Simulation summary

We ran DFT-PBEsol on AsLaZn (P3m1) (on the lattice of LaAuAs) and found that its ρλ figure of merit for basal-plane transport is 70.94 10⁻¹⁶ Ω m² and its ρλ along the c-axis is 60.57 10⁻¹⁶ Ω m². We ran DFT-PBEsol on Mg3Rh2PtIn3 (P-62m) and found that its V/N is 17.4 Å³ per atom. When Sc2AuIn (P4/mmm) (at 2 GPa) is calculated with DFT-r2SCAN (remark: doubtful; without LO-TO splitting), the top zone-centre optical mode is 236 cm⁻¹. When Au4PtRh4 (I4/mmm) is calculated with DFT (LDA), the total magnetic moment per atom is 0.22 μB per atom. We ran PBEsol+SOC on Al3Co3Ta2 (C222) (remark: doubtful: it includes the strain energy of another functional's geometry) and found that its mixing energy relative to TaAl3 and TaCo3 in the I4/mmm structure is 101.9 meV per atom. When Cd2S5SeZn4 (P1) is calculated with DFT-HSE06, the V/N is 22.2 Å³ per atom. When C2CaRu2 (Fddd) is calculated with optB88-vdW, the V/N is 13.8 Å³ per atom. We ran PET-OMAD-S (machine-learned potential) on In2N4ScY (Cm) and found that its V/N is 12.7 Å³ per atom. We ran r2SCAN0 on Bi2CdSr2 (Cmc21) (on the lattice of Sr2MgBi2) and found that its computed band gap is 1.24 eV. When InO (I4/mmm) is calculated with DFT-PBEsol, the bulk modulus B is 92 GPa. When ordered Cd0.5Zn0.5Se0.5Te0.5 (I212121) (at 8 GPa) is calculated with DFT-r2SCAN, the V/N is 25.3 Å³ per atom. We ran DFT-r2SCAN on ordered In0.8Ga0.2P (I-4) (remark: without LO-TO splitting) and found that its top zone-centre optical mode is 354 cm⁻¹. We ran DFT (LDA) on GaMoTi2 (Fm-3m) and found that its V/N is 14.8 Å³ per atom. We ran r2SCAN+D3(BJ) on AgCu2FrSe2 (C2/m) (+2% biaxial strain in the (010) plane) and found that its static dielectric constant is 6.6. We ran DFT-r2SCAN on P4SnTl2Zn (I-42m) and found that its computed band gap is 0.17 eV. We ran DFT-PBEsol on Al2CuRu (Cm) and found that its Ru-site bond length averaged over the 13 nearest neighbours is 2.722 Å.